{"compound": "KLiMnTe2", "space_group": "I-4m2", "method": "r²SCAN+rVV10", "density [g/cm³]": 4.09, "cohesive energy [eV/atom]": 3.23}
{"compound": "LaGeSb", "space_group": "Cmcm", "method": "r²SCAN+rVV10", "density [g/cm³]": 6.83, "energy above competing phases [meV/atom]": 66, "cohesive energy [eV/atom]": 4.64, "states at Fermi level [per eV per atom]": 0.29}
{"compound": "VLi2O2N", "space_group": "C2/m", "method": "r²SCAN+rVV10", "density [g/cm³]": 2.86, "energy above competing phases [meV/atom]": 26, "cohesive energy [eV/atom]": 5.15}
{"compound": "silver copper titanium selenide (AgCu3TiSe4)", "space_group": "P-43m", "method": "r²SCAN+rVV10", "density [g/cm³]": 5.83, "energy above competing phases [meV/atom]": -2, "cohesive energy [eV/atom]": 4.02}